Computed values

double perovskite Ba2MnWO6 (space group Fm-3m)
functional: DFT-r2SCAN
remark: not the ground state
net magnetization: 0.50 μB/atom

MnCo4MgAl2 (space group Pmmm)
functional: DFT-HSE06
remark: doubtful: the cell isn't fully relaxed
net magnetization: 1.27 μB/atom

NiAg₈ (space group #139), +3% biaxial strain in the (001) plane, other dimensions held
functional: HSE12
remark: doubtful
density of states within about 0.2 eV of the Fermi energy: 0.229 states/eV per atom

Sn₃CGe₂ (space group #115)
functional: MACE-MPA-0 (machine-learned potential)
B_0: 71 GPa

HgCu₂GeS₃Se (space group #8)
functional: DFT-PBEsol
Voigt–Reuss–Hill shear modulus: 26.75 GPa
aggregate Young's modulus Y (VRH): 71.80 GPa
Hill-averaged Poisson ratio: 0.342
longitudinal sound velocity v_l (polycrystalline): 4.363 km s⁻¹
polycrystalline shear wave velocity: 2.139 km s⁻¹
Debye temperature derived from elastic moduli: 261.6 K

Heusler FeCo₂Si
functional: PBEsol+SOC
net magnetization: 1.30 μB/atom
observed: saturation moment per atom 1.48 μB (full Heusler)

C6H8In2O4 (space group P-1)
functional: HSE06+D3(BJ)
conduction-band effective mass: 0.72 m_0

Nb₂Ti₂C₃ (space group #12)
functional: DFT-PBEsol
density of states within about 0.2 eV of the Fermi energy: 0.377 states/eV per atom

ZrSn3S7Te (space group P3m1), +1.6% uniaxial strain along [1-100], other dimensions held
functional: r2SCAN+rVV10
density of states within about 0.4 eV of the Fermi energy: 0.153 states/eV per atom
energy difference ΔE with respect to the unstrained lattice: 2.062 meV per atom
applied uniaxial stress (σ > 0 for tension): 1.824 GPa

MoWSSe₃ (space group #11), at 1 GPa
functional: HSE06@PBE
calculated energy band gap: 1.25 eV

Cu₄Ru₃ (space group #160)
functional: PET-OMat-S (machine-learned potential)
formation energy from the elements: 0.18 eV/atom

TaSrSbO₆ (space group #149)
functional: mBJ
remark: doubtful
harmonic mean of the directional hole effective masses: 5.023 m_0